reaction of W(CH3)6 gas with 12 O3 gas to form solid tungsten, 6 CO2(g), 9 H2(g) and 12 O2(g) | CCSD(T) with measured sublimation enthalpies | ΔHr at 298 K -45.66 eV
gaseous Mo(PMe3), name: (trimethylphosphine)molybdenum | ωB97M-V//ωB97X-D3(BJ) (remark: not checked against measurements; a ground state's spin is unsure) | AEA (anion consists of loosely bound fragments) 0.44 eV
4H-silicon carbide, Cl at the C position neighboring B at the C position (ClC–BC), in its lowest form at each charge | HSE06 hybrid DFT (remark: not checked against measurements) | charge-state transition level (2+/+) referenced to the VBM 2.12 eV | pressure coefficient of ε(+2/+1) − EV 6 meV/GPa | pressure dependence of the (+2/+1) level depth below EC, d(EC − ET)/dP -3 meV/GPa
Si₂Ge-back-bonded Ge dangling bond near the interface of SiO2 with strain-free Si0.25Ge0.75(001), 0.9 Å into the Si0.25Ge0.75 from interface 1, total charge 0, reaction: Ge-H + H2O → Ge-OH + H2 | RPBE + transition-state theory with a kT/h prefactor (remark: one path at one site in one model; an end point may not be fully relaxed; the reactants have a lower arrangement; not checked against measurements) | base-10 logarithm of the zero-point-corrected forward rate in s⁻¹ at 125 °C -6.2 | base-10 logarithm of the zero-point-corrected forward rate in s⁻¹ at 400 °C 1.8
rhombohedral GeTe (germanium monotelluride) [R3m], polar rhombohedral structure, in shear on (0001) along [-12-10], other stresses relaxed | r2SCAN meta-GGA (remark: past the peak, where the crystal may have given way) | interatomic distance of the most elongated Ge-Te neighbor pair at 6.1% applied shear strain 3.417 Å
wurtzite gallium(III) nitride, S at the N position neighboring Mn at the Ga position (SN–MnGa), charge 0, spin 5/2, about Cs symmetry, nucleus: Ga with 4 N at 1.91 to 1.96 Å, 3.02 Å from the atom with the most spin, mean of 2 alike | PBEsol on HSE06 geometries | ⁶⁹Ga quadrupolar coupling constant CQ -7.70 MHz | atomic spin population (Voronoi partitioning) 0.014 electrons
V_O–H complex near the a-Al2O3/β-Ga2O3(-201) interface, 0.7 Å into the amorphous Al2O3 from interface 2 | r2SCAN meta-GGA (remark: one site in one model; the passivant doesn't stay bonded at the defect; its depth differs with its charge; this method missed its lab check) | O–H bond length in charge state +3 0.976 Å | harmonic O-H bond-stretching frequency, q = +3 3587 1/cm | O-H stretching-mode wavenumber including anharmonicity, charge state +3 3408 1/cm | harmonic ν̃(O–D) for defect charge +3 2611 1/cm | anharmonic O-deuterium stretching vibrational frequency in the +3 charge state 2516 1/cm
HfZrO4 [Pc], N on O's site next to N on O's site, polar orthorhombic phase, Hf and Zr in alternate (001) planes, charge -1, spin 1/2, on the O site with 2 Hf and 1 Zr at a mean 2.11 Å and the O site with 2 Hf and 2 Zr at a mean 2.19 Å, about C1 symmetry, nucleus: Zr with 5 O at 2.06 to 2.29 Å and 2 N at 2.09 to 2.21 Å, 2.21 Å from the atom with the most spin | PBEsol on HSE06 geometries (remark: this charge is never the stable one; the isotropic part lacks core polarization) | b(⁹¹Zr) (axial hf coupling, A∥ = a + 2b) -0.03 MHz
α-cristobalite SiO2(101) with a single-silanol density of 4.9 nm⁻², band of the O-H stretch of weakly hydrogen-bonded OH bonded to Hf and Si (one mode per cell) at the reacting site after the step O-HfCl3* + iPrOH → O-HfCl2(OiPr)* + HCl (earlier: HfCl4 binds at O-H and loses Cl as HCl), 1.6 nm² cell | DFT (PBEsol) (remark: not checked against measurements; another conformer than in r2SCAN+rVV10; the product may have lower forms) | integrated IR absorption intensity per cell, polarised along the surface normal 1.3 km/mol
clean NiAl(110), etch step CH3Cl(g) → CH3 (on 1 Al) + Cl (on 1 Al and 2 Ni) (CH3Cl breaking its C-Cl bond), 0.92 nm² cell | r2SCAN+rVV10 (remark: not checked against measurements) | activation barrier relative to the adsorbed state 0.78 eV | transition state energy with respect to the separated reactants 0.43 eV | activation barrier in the reverse direction 1.66 eV | Ea,overall (largest rise from any state to a later one) 0.78 eV
diamond (carbon), H interstitial neighboring a substitutional Al impurity (H_i–Al_C), net spin 0 μB at charge 0 and 1 μB at charge -1 | DD-r2SCAN (remark: the pair isn't bound at some charges; such values missed their lab check) | vertical defect-to-conduction-band transition energy, initial charge -1 2.98 eV | vertical emission energy for radiative hole capture at charge state -1 2.60 eV
bare Ir(111) surface, Co atom (in C2CoNO3; bonded to 2 C and N, and to 2 Ir of the surface) of reacted Co(CO)3(NO) (split into C2CoNO3 (on Ir) and CO (on Ir)), coverage 0.98 per nm² | r2SCAN on r2SCAN+rVV10 geometries (remark: other products may be lower) | Co Bader charge (ground state) 0.59 e | final-state Bader charge of Co, including the core-hole charge 0.41 e | screening electrons gained by the adsorbate with the core hole (Bader count, which overstates charge transfer) 0.98